W4S7Te in P3m1, Ta substituting for W (site 4 of 4), 1 in 12 by GGA-PBEsol (remark: doubtful: it includes the strain energy of another functional's geometry) → energy of substitution -0.8 eV
trigonal HfZrTiN3 in P3m1, No. 156, Sc dopant on a Zr site, 1/4 substitution by PET-OMat-S (machine-learned potential) → energy of substitution -0.6 eV
tetragonal Pb2CuTeO6 in I4/m, No. 87, N dopant on an O site (1-fold site), 1/30 substitution by SevenNet-l3i5 (machine-learned potential) → energy of substitution 3.9 eV
half-Heusler yttrium platinum bismuthide, Si dopant on a Bi site, 1/8 substitution by SCAN (remark: doubtful: it includes the strain energy of another functional's geometry) → energy of substitution 0.6 eV
monoclinic MgCd2S2Se in Cm, No. 8, Br dopant on a S site (next to 3 Cd and 1 Mg), -2.4% biaxial strain in the (11-20) plane (indexed on the ordered cell), 1 in 8 by GGA-PBEsol → energy of substitution 1.0 eV
Hf2Mo2CN in Cmmm, S substituting for N, 1 in 4 by GGA-PBEsol → energy of substitution 2.5 eV
InGa2PAs2 in P3m1, Zn substituting for In, 1 in 4 by AM05 (remark: doubtful: it includes the strain energy of another functional's geometry) → energy of substitution 0.4 eV
trigonal GaAl5N6 in P3m1, No. 156, C dopant on a N site (site 5 of 6), 1/24 substitution by PBE+D4 (remark: doubtful: it includes the strain energy of another functional's geometry) → energy of substitution 3.9 eV